DFT results

orthorhombic CoCuAl (Imma, #74); DFT (PBEsol); magnetic moment 0.3 μ_B/atom